Simulation summary

The chlorine–vacancy complex (Cl(O)–V(O)) in m-ZrO₂ (charge -1, on the O site with 3 Zr at 2.05 to 2.16 Å, atom: Cl with 5 Zr at 2.43 to 3.30 Å and 8 O at 2.71 to 3.08 Å, part of the defect) was studied in r2SCAN ΔSCF (remark: such values missed their lab check, which had only other elements), where its Cl 2p core-level binding energy shift relative to substitutional Cl on the O site in charge state +1 equals -0.56 eV, its initial-state component of the Cl 2p XPS chemical shift, referenced to chlorine substituting for oxygen in the +1 charge state equals -0.33 eV and its final-state contribution to the Cl 2p core-level shift relative to Cl on the O site in charge state +1 equals -0.23 eV. The hafnium–hydrogen complex (Hf(Al)–Hᵢ) in θ-Al₂O₃ (charge -1, spin 1/2, on the Al site with 6 O at a mean 1.93 Å, about Cs symmetry, nucleus: O with 3 Al at 1.79 Å, 3.27 Å from the atom with the most spin) was studied in hybrid DFT (HSE06), where its oxygen-17 hyperfine interaction tensor eigenvalue closest to zero equals -8.31 MHz, its ¹⁷O HFC principal value Aii (second largest in magnitude) equals -8.59 MHz, its ¹⁷O HFC principal value Aii (greatest in magnitude) equals -13.5 MHz and its core-polarization contribution to the ¹⁷O isotropic hyperfine coupling constant equals 0.99 MHz. The etch step (*Si)2CH2 + H(g) → (*Si)CH3 + *Si• (H• breaking the C-Si back bond, from the C side; once the site has reacted with 1 H2) on hydrogen-terminated 4H-SiC(000-1) with one C-H bond per top-layer C atom (0.98 nm² cell) was studied in RPBE//r2SCAN+rVV10 (remark: r2SCAN+rVV10 missed its lab check on barriers; a lower path may exist; for an etchant aimed at that atom, though a free one may go elsewhere; on the hexagonally stacked one of this polytype's two terraces; semilocal DFT tends to lower or remove radicals' barriers), where its activation energy from the adsorbed state equals 0.27 eV, its transition-state energy relative to the separated reactants equals 0.34 eV, its reverse barrier height equals 2.02 eV and its overall activation energy (maximum energy increase from any state to any subsequent state) equals 0.34 eV. In [I4/mmm] (body-centred tetragonal structure, in shear on (011) along [11-1], other stresses relaxed) was studied in RPBE (remark: in r2SCAN the structure is unstable, or nearly so, even before it's strained; so low a stress is rough, and there may be a later peak), where its true shear stress at a shear strain of 19.9% equals 0.46 GPa, its true shear stress at a shear strain of 20.5% equals 0.46 GPa and its true shear stress at a shear strain of 21% equals 0.45 GPa. a regular As-As bond near the Al₂O₃/As-terminated GaAs(001) interface (1.0 Å into the GaAs from interface 1, the upper As-terminated (001) face of GaAs against Al2O3, total charge 0, reaction: As-As + NH3 → As-NH2 + H-As) was studied in HISS (remark: one path at one site in one model; not checked against measurements), where its forward energy barrier equals 2.32 eV. Within DFT (r2SCAN), Mg-substituted AlP (F-43m, Al-site dopant fraction 6.25%, dopant concentration 1.5×10²¹ cm⁻³) (periodic array of neutral dopants, at the undoped r2SCAN lattice, no spin-orbit coupling) (remark: not checked against measurements) is found to have a distance of the Fermi level below the top of the valence band when as many holes are added to the undoped host's rigid bands of 0.207 eV and a Fermi-level density of states N(EF) for the same number of holes in rigid host bands of 1.1e+22 per eV per cm³. Within HSE06 on r2SCAN geometries, an O atom (bonded to 1 In, 1 Ga and 2 Zn; 3.60 Å from the defect) at an O vacancy holding one H (charge +1; as H on metal; the missing O was bonded to 1 In, 2 Ga and 1 Zn; nearest metals Ga at 1.9 Å, In at 2.4 Å, Zn at 2.5 Å, Ga at 2.6 Å and Ga at 3.5 Å) in amorphous In-Ga-Zn oxide (In:Ga:Zn = 3:2:1) (remark: such values missed their lab check; a learned potential made the glass) is found to have a C_Q(¹⁷O) of 2.12 MHz. An O atom (bonded to 2 In and 1 Ga; 3.60 Å from the defect) at interstitial H (charge -1; as a hydroxyl; nearest metals Ga at 2.4 Å, Ga at 2.5 Å, In at 2.5 Å, Ga at 3.3 Å and Ga at 3.5 Å) in amorphous In-Ga-Zn-O (In:Ga:Zn = 1:4:1) was studied in DFT (r2SCAN) (remark: not checked against measurements; a learned potential made the glass; the structure isn't a minimum in HSE06; metals trap two of the electrons, and in HSE06 such forms are almost never as stable as charge +1; includes a lasting rearrangement of the glass; without the cell's charged background, about 0.2 eV higher per unit of positive charge; with the core hole its sign may differ), where its O 1s binding energy shift without final-state effects, relative to the O average in the defect-free film equals 0.01 eV and its initial-state oxygen 1s core-electron binding energy minus that of the same atom without the defect equals -0.12 eV.